DFT results

cubic Ca1 F6 In1 (001) surface [Fm-3m, #225], slab thickness = 12.9 Å
functional: r2SCAN meta-GGA
DOS near E_F (about ±0.2 eV): 2.051 states/eV per atom

tetragonal Cu4 Pd5 W1 (110) surface [P4/mmm, #123], slab thickness = 7.9 Å
functional: WC
DOS near E_F (about ±0.2 eV): 0.731 states/eV per atom

La2 Ni3 Si2, (001) slab, ~12 Å thick, indexed on the ordered crystal's axes, outermost Ni replaced by Cu
functional: optB88-vdW
DOS near E_F (about ±0.2 eV): 0.752 states/eV per atom

Ga1 Sb1, (100) slab, thickness ≈ 14 Å, As substituted for the outermost Sb
functional: vdW-DF-C09
DOS near E_F (about ±0.2 eV): 0.407 states/eV per atom

hexagonal Ba1 Se3 Ta1 (10-10) surface [P63/mmc, #194], slab thickness = 12.3 Å
functional: GAM
DOS near E_F (about ±0.2 eV): 0.404 states/eV per atom

rhombohedral Mg3 Rh4 V1 (10-10) surface [R-3m, #166], slab thickness = 5.0 Å
functional: HISS
DOS near E_F (about ±0.2 eV): 0.439 states/eV per atom

Ca2 In3 Pd2, (110) slab, ~8 Å thick, indexed on the ordered crystal's axes, outermost Ca replaced by Li
functional: GGA-PBEsol
DOS near E_F (about ±0.2 eV): 0.519 states/eV per atom

tetragonal Cu2 Rh1 Ti1 (100) surface [I4/mmm, #139], slab thickness = 5.3 Å
functional: r2SCAN meta-GGA
DOS near E_F (about ±0.2 eV): 0.729 states/eV per atom

trigonal Ag1 Al2 Au2 Ca1 [P-3m1, #164]
functional: GGA-PBEsol
DOS near E_F (about ±0.2 eV): 0.332 states/eV per atom
isotropic shear modulus μ (Hill approximation): 35.24 GPa
Hill-averaged Young's modulus: 91.13 GPa
elastic constant C11: 171.3 GPa
elastic constant C12: 74.24 GPa
elastic constant C13: 54.80 GPa

tetragonal Ir4 Pd1 Sc5 [P4/mmm, #123]
functional: r2SCAN-L
remark: doubtful
DOS near E_F (about ±0.2 eV): 0.283 states/eV per atom

tetragonal Nb3 Ta2 Zr1 (110) surface [P4/mmm, #123], slab thickness = 9.3 Å
functional: GGA-PBEsol
DOS near E_F (about ±0.2 eV): 1.367 states/eV per atom

tetragonal As1 W1 (110) surface [I41md, #109], slab thickness = 3.5 Å
functional: r2SCAN+rVV10
DOS near E_F (about ±0.2 eV): 0.831 states/eV per atom

orthorhombic As1 S2 Y3 (100) surface [Immm, #71], slab thickness = 7.9 Å
functional: mBEEF
DOS near E_F (about ±0.2 eV): 0.463 states/eV per atom

tetragonal Co2 Ir1 Pt1 (100) surface [P4/nmm, #129], slab thickness = 5.6 Å
functional: GGA-PBEsol
DOS near E_F (about ±0.2 eV): 1.695 states/eV per atom
spin polarisation near the Fermi level: -31.06 %
maximum local spin moment: 1.918 μ_B

tetragonal Ru4 Ta5 W1 (110) surface [P4/mmm, #123], slab thickness = 9.0 Å
functional: HSE06 hybrid DFT
DOS near E_F (about ±0.2 eV): 0.463 states/eV per atom

trigonal Cr1 Mo1 N4 V2 (11-20) surface [P3m1, #156], slab thickness = 6.8 Å
functional: GGA-PBEsol
DOS near E_F (about ±0.2 eV): 0.685 states/eV per atom

MgZr2Mo [P4/mmm]
functional: r2SCAN meta-GGA
DOS near E_F (about ±0.2 eV): 0.898 states/eV per atom
average electron speed at the Fermi level: 3.333 10⁵ m/s

tetragonal La1 Ni4 Zn2 [I4/mmm, #139]
functional: HSE03
DOS near E_F (about ±0.2 eV): 0.451 states/eV per atom

rhombohedral Ca1 S1 Se1 Y1 [R3m, #160]
functional: GGA-PBEsol
DOS near E_F (about ±0.2 eV): 0.343 states/eV per atom
average electron speed at the Fermi level: 6.379 10⁵ m/s
isotropic shear modulus μ (Hill approximation): 46.97 GPa
Hill-averaged Young's modulus: 116.2 GPa
elastic constant C11: 134.1 GPa
elastic constant C12: 35.67 GPa

CaZn2Al2 [I4/mmm]
functional: r2SCAN+D4
DOS near E_F (about ±0.2 eV): 0.329 states/eV per atom

Hf1 Se1 Ti2, (110) slab, ~10 Å thick, indexed on the ordered crystal's axes
functional: mTASK
DOS near E_F (about ±0.2 eV): 0.510 states/eV per atom

orthorhombic Au4 Ba1 Sr1 (100) surface [Immm, #71], slab thickness = 4.7 Å
functional: r2SCAN+SOC
remark: doubtful
DOS near E_F (about ±0.2 eV): 0.309 states/eV per atom

rhombohedral Ni1 S6 Ti3 (11-20) surface [R-3, #148], slab thickness = 8.6 Å
functional: r2SCAN meta-GGA
DOS near E_F (about ±0.2 eV): 0.379 states/eV per atom

monoclinic Ba1 In1 Pt2 Sn1 (010) surface [P21/m, #11], slab thickness = 9.3 Å
functional: SCAN+rVV10
DOS near E_F (about ±0.2 eV): 0.482 states/eV per atom